First-principles data

- hydroxylated MgO(111), with 13.1 bridging OH per nm², recoil ejection of Mg from the surface, kick along the outward normal to the Mg atom, which has 6 Mg-O bonds to the surface and lies 2.02 Å below the highest atom, 0.91 nm² cell at 0 K, one trajectory after a recoil of 22.13 eV: r2SCAN molecular dynamics normal component of the Mg kinetic energy after 33.73 fs 7.46 eV, normal component of the Mg kinetic energy after 40.17 fs 6.10 eV, normal component of the Mg kinetic energy after 48.38 fs 4.78 eV, normal component of the Mg kinetic energy after 55.83 fs 4.02 eV, normal component of the Mg kinetic energy after 66.33 fs 3.32 eV, normal component of the Mg kinetic energy after 75.33 fs 2.92 eV